First-principles data

Compound	Symmetry	Case	Theory	Remark	Result
hydroxylated α-cristobalite SiO2(101) with 4.9 single silanols per nm²	-	reaction O-SiH2I* + H2O → O-SiH2(OH)* + HI (co-reactant's ligand exchange; following O-H* + SiH2I2 → O-SiH2I* + HI; the grafted Si is bonded to one O of the surface), slab model with a 1.63 nm² lateral cell	ωB97M-V//r2SCAN+rVV10 with a CCSD(T) cluster correction	r2SCAN+rVV10 missed its lab check on barriers	reverse activation barrier, largest minimum-to-saddle rise 0.78 eV
wurtzite gallium nitride	P63mc	(Be_Ga–S_N) defect complex, charge 0, atom: Ga with 3 N at 1.91 to 1.92 Å and 1 S at 2.24 Å, 2.2 Å from the defect	HSE06 ΔSCF on r2SCAN geometries	such values missed their lab check, which had only other elements	Ga 2p core-level shift relative to the perfect crystal 0.29 eV
fluorinated monoclinic HfO2(001) surface with 7.6 bridging F atoms per nm²	-	B atom (in B2H6; bonded to 3 H, and to O of the surface) of reacted B2H6 (rearranged), adsorbed at an areal density of 0.95/nm²	r2SCAN ΔSCF on r2SCAN+rVV10 geometries	its lab check passed, but had no case like this; one of several forms of this termination; the surface is metastable, as it has a lower form; other products may be lower	binding energy E_b of the boron 1s level with respect to the vacuum level of the surface without adsorbates (calibrated to one measured line) 195.34 eV
Si(100)-(2×1) dimer rows capped with one H per dimer atom, 6.8 H per nm² swapped for F	-	one impact of a neutral 25 eV Ar atom, impinging along the normal, aimed 0.1 Å from the highest Si, with the line 0.59 Å from an F atom 1.5 Å over the top and 0.10 Å from an Si atom in the top level, surface at 0 K, depths below the host's highest atom (above it negative)	r2SCAN molecular dynamics	one trajectory, not a mean	substrate kinetic energy E_k at 42.3 fs 15.50 eV; substrate kinetic energy E_k at 61.7 fs 15.53 eV; substrate kinetic energy E_k at 101.8 fs 11.12 eV; substrate kinetic energy E_k at 141.9 fs 5.83 eV; substrate kinetic energy E_k at 210.9 fs 6.67 eV; substrate kinetic energy E_k at 243.9 fs 7.05 eV